DFT results

Intact adsorbed N2H4 on clean RuAl(110) (adsorbed at a surface density of 1.00 × 10¹⁴ per cm²) was studied in r²SCAN on r²SCAN+rVV10 geometries, where its work function of the adsorbate-covered surface equals 3.31 eV.
The reaction [C2H3O2]* + AlMe2(OiPr) → Me* + [C2H3O2]AlMe(OiPr)* (AlMe2(OiPr) = isopropoxodimethylaluminium) at a full inhibitor layer of acetic acid (bound by AcOH → C2H3O2* + ½ H2; 7.6 per nm²) on clean Ru(0001) (surface cell area 1.57 nm²) was studied in r²SCAN+rVV10 (remark: not checked against measurements), where its E_TS relative to the separated reactants equals 0.59 eV, its activation barrier from the adsorbed state equals 1.68 eV and its final-state energy with products adsorbed, relative to reactants at infinite separation equals -0.84 eV.
Within ωB97M-V//PBE0-D3(BJ), the gas-phase reaction WH2Cp2 → WCp2 + H2 (remark: not checked against measurements) is found to have a molar enthalpy of reaction at 298 K of 169.7 kJ/mol.
Within r²SCAN+rVV10, the reaction Ru(tmm)(CO)3 → Ru(tmm)(CO)2* + CO (Ru(tmm)(CO)3 = tricarbonyl(trimethylenemethane)ruthenium) at a full inhibitor layer of 3-hexyne (bound by hexyne + H* → C6H11*; 2.5 per nm²), less one molecule per cell, on amorphous HfO2 with 6.7 OH per nm² (1.19 nm² cell) (remark: one patch of a glass that a learned potential made) is found to have a Ru–O distance between the reacting atoms in the transition state of 2.89 angstrom and a Ru–C distance between the reacting atoms in the transition state of 3.15 angstrom.
Al on Zn's site next to Mg on Zn's site in InGaZnO4 [P2/m] (Ga and Zn ordered in rows, charge +1) was studied in r²SCAN, where its Bader partial charge q on one oxygen atom lying 1.0 Å from the defect center equals -1.51 e, its Bader partial charge q on one oxygen atom lying 2.4 Å from the defect center equals -1.44 e, its Bader partial charge q on one oxygen atom lying 2.5 Å from the defect center equals -1.42 e, its average partial charge from Bader analysis of 2 oxygen atoms 2.6 Å away from the defect center equals -1.35 e, its average partial charge from Bader analysis of 2 oxygen atoms 2.7 Å away from the defect center equals -1.34 e and its average partial charge from Bader analysis of 2 gallium atoms 2.8 Å away from the defect center equals 1.92 e.
Within B2GP-PLYP-D3(BJ)//ωB97X-D3(BJ), the gas-phase dissociative ionization e⁻ + AlFI2 → AlFI⁺ + I + 2 e⁻ (remark: not checked against measurements) is found to have an E_th (thermochemical, 0 K) of 11.10 eV.
The reaction Mo(NMe2)4 → Mo(NMe2)3* + NMe2* (with one of the surface's OH pulled off it and onto the Mo in the product's settled form, so that the unit has no bond to the surface; Mo(NMe2)4 = tetrakis(dimethylamido)molybdenum) on amorphous Al2O3 with 7.2 OH per nm² (1.11 nm² cell) was studied in HSE06-D3(BJ)//r²SCAN+rVV10 (remark: r2SCAN+rVV10 missed its lab check on barriers; a higher saddle may lie on the way; a structure isn't fully relaxed; crowded by its periodic images; one patch of a glass that a learned potential made; other bonds change too; the slab has a lower form), where its E_TS relative to the separated reactants equals -0.08 eV.
Within PBEsol, tetragonal (P42/nmc) Hf0.5Zr0.5O2 co-doped with 6.25 at.% Ga and 6.25 at.% Ta (cation basis) (cell and ions relaxed to zero stress, single Hf14Zr14Ga2Ta2O64 SQS cell) (remark: the same calculation in r2SCAN+rVV10 missed its lab check; the tetragonal cell is distorted, and is tetragonal only on average; the cell is held, and may deform if free; functionals disagree widely) is found to have an average clamped static dielectric constant of 33.8, a lowest eigenvalue of the clamped static dielectric tensor of 18.6, an intermediate principal static dielectric constant at constant strain of 36.6 and a highest principal static k value at fixed strain of 46.1.